DFT results

1. rhombohedral YCr2AlO6 (space group R3), R3 order with 12% unlike pairs: PBEsol+U (remark: not the ground state) largest spin moment on one atom 2.960 μB
2. tetragonal CaPdRuGe2 (space group I-4m2): OFR2 density of states within about 0.2 eV of the Fermi level 0.339 states/eV per atom
3. ScTiRu6B (space group P42/mmc): SevenNet-0 (machine-learned potential) transverse speed of sound in a polycrystal 1.802 km/s, elastic Debye temperature 251.2 K
4. ilmenite-type zinc metagermanate (space group R-3): PBEsol hole mass (harmonic mean over directions) 2.031 m_e
5. monoclinic Ti4Mo3 (space group C2/m): r2SCAN volume 16.1 Å³/atom
6. rhombohedral Mn2Fe3AlS8 (space group R-3m): HISS net moment 0.36 μB/atom
7. rhombohedral Pr2SeH4 (space group R-3m): MACE-MPA-0 (machine-learned potential) (remark: without LO-TO splitting) top optical phonon 1107 cm-1
8. tetragonal FeBr4 (space group I-42m): r2SCAN+D3(BJ) elastic constant C13 11.43 GPa, elastic constant C33 17.63 GPa, elastic constant C44 3.63 GPa, largest spin moment on one atom 3.540 μB, Poisson's ratio (Hill average) 0.386
9. tetragonal Ca3HfTiO7 (space group I4mm): LAK calculated smallest direct gap 2.714 eV
10. InSb3S2Te4 (space group Pm), +2% biaxial strain in the (001) plane: HSE06+D3 calculated band gap 0.58 eV
11. AlBiS (space group C2/m), on the lattice of InBiS: HSE06+D3(BJ) calculated smallest direct gap 1.422 eV
12. orthorhombic FeAu2In (space group Pmmm), +3% uniaxial strain along [100], other dimensions held: PET-OMat-S (machine-learned potential) energy relative to the unstrained cell 7.155 meV/atom, uniaxial stress, positive in tension 4.130 GPa
13. cubic tin ditelluride (SnTe2) (space group Pa-3), started as Pbca: rVV10 (remark: doubtful) density of states within about 0.4 eV of the Fermi level 0.570 states/eV per atom
14. orthorhombic MgZn3Se2Te2 (space group Cmmm): PBEsol lowest optical phonon at the zone centre (negative if imaginary) -85.02 cm⁻¹, reflectance at 589 nm 38.96 %, refractive index at 589 nm 4.227, extinction coefficient at 589 nm 0.616, refractive index at 193 nm 1.637, extinction coefficient at 193 nm 2.142
15. cubic Cu9In4 (space group P-43m), at 5 GPa: MN12-SX calculated band gap 0.00 eV
16. tetragonal Y2Pt4ZnGa3 (space group P-4m2): SevenNet-0 (machine-learned potential) volume 18.6 Å³/atom
17. rhombohedral Ti2Si5C7 (space group R3m), -1.5% biaxial strain in the (0001) plane: r2SCAN volume 10.8 Å³/atom
18. Sr3MnFeO7 (space group Cmcm): HSE06 (remark: not the ground state; doubtful: it includes the strain energy of another functional's geometry) energy of formation -2.29 eV/atom
19. monoclinic zirconium(IV) molybdate (ZrMo2O8) (space group C2/m), -1.6% uniaxial strain along [001]: r2SCAN+D3(BJ) lattice constant a 9.779 Å, lattice constant b 6.035 Å, lattice constant c 5.359 Å, density 4.328 g/cm³, mean distance to the nearest neighbour 1.790 Å, shortest distance from O to its first shell of neighbours 1.717 Å; vs experiment: unstrained ZrMo2O8 (phase not stated): density = 3.9 g/cm³
20. γ-zirconium monohydride: LDA density of states within about 0.2 eV of the Fermi level 0.560 states/eV per atom
21. rhombohedral Bi3S4 (space group R-3m): HSE06+D3(BJ) volume 24.9 Å³/atom
22. cubic Sr2MnTaO6 (space group Fm-3m): PBEsol+SOC density of states within about 0.2 eV of the Fermi level 0.203 states/eV per atom, largest spin moment on one atom 3.535 μB, largest orbital moment on one atom, in size 0.011 μB
23. tetragonal Zr2AgNi3In2 (space group P-4m2), +3% uniaxial strain along [001], other dimensions held: LDA density of states within about 0.2 eV of the Fermi level 0.695 states/eV per atom
24. triclinic C7H9NO2S (space group P1), +1.5% biaxial strain in the (100) plane: r2SCAN+D3(BJ) (remark: doubtful) hole mass (harmonic mean over directions) 3.380 m_e
25. orthorhombic VCo5Ga6 (space group Immm): PBEsol net moment 0.24 μB/atom
26. monoclinic Sr2Mg2ZnAu3Al4 (space group Cm), on the lattice of Sr2Mg2ZnAu3Ga4: r2SCAN (remark: doubtful) density of states within about 0.4 eV of the Fermi level 0.331 states/eV per atom
27. monoclinic Li2PbSnS2Se2 (space group P2): vdW-DF-cx calculated band gap 1.74 eV
28. VSCl (space group C2/m), -1.6% uniaxial strain along [010]: r2SCAN+D3(BJ) calculated band gap 0.00 eV
29. monoclinic Mg2Cd5STe6 (space group Cm), -1% uniaxial strain along [010]: r2SCAN lattice constant a 32.52 Å, lattice constant b 4.507 Å, lattice constant c 6.434 Å, density 5.057 g/cm³, mean distance to the nearest neighbour 2.723 Å, shortest distance from Cd to its first shell of neighbours 2.579 Å
30. Mn6Te5S (space group R3), +1.6% uniaxial strain along [11-20]: PBEsol net moment 0.00 μB/atom
31. orthorhombic In3GaTe4 (space group Pmmm): r2SCAN density of states within about 0.2 eV of the Fermi level 0.423 states/eV per atom
32. trigonal SnPt2S4Se2 (space group P3m1): MS2 (remark: doubtful: it includes the strain energy of another functional's geometry) energy of formation -0.36 eV/atom